Simulation summary

SCAN+rVV10 run on Ca-Au-Ga compound Ca2AuGa (P4/mmm), neutral Ga monovacancy, 32-atom supercell, referenced to the pure elements (remark: doubtful: it includes the strain energy of another functional's geometry) finished: ΔE_f = 1.10 eV
DFT (r2SCAN) run on La5GeSi2 (Fmmm), neutral Si-on-Ge antisite, 32-atom cell finished: average outward displacement of the defect's nearest neighbors = -0.035 angstrom, maximum atomic displacement in the host lattice = 0.338 angstrom
TASK run on calcium chromium nitride Ca3CrN3 (Cmcm) (remark: doubtful: differences from other cells or methods may come from unequal k-meshes, smearings or other settings) finished: max. atomic spin moment m_s = 1.142 Bohr magnetons
r2SCAN+rVV10 run on orthorhombic Pt3Si, (100) surface, 5.5 Å thick film finished: DOS within ~0.2 eV of E_F = 0.665 states/eV per atom